Computed values

[ωB97M-V//r2SCAN+rVV10] ZnEt2 adsorbed on Ge(100)-(2×1), with one SH and one H on each dimer, and every SH on the same side of the row, 0.78 intact molecules per nm² (remark: not checked against measurements; at best metastable, as a reacted form is lower in r2SCAN+rVV10): Ead (negative values indicate attraction to the surface) = -0.64 eV
[TASK on r2SCAN+rVV10 geometries] 2H-MoTe2 (P63/mmc) with Sb on 1% of the Te sites (2.6×10²⁰ cm⁻³), bulk layered crystal, periodic array of neutral dopants, at the undoped r2SCAN+rVV10 lattice, no spin-orbit coupling (remark: the same calculation in HSE06 missed its lab check): calculated bandgap shift upon doping, measured between the host-like band edges = -0.027 eV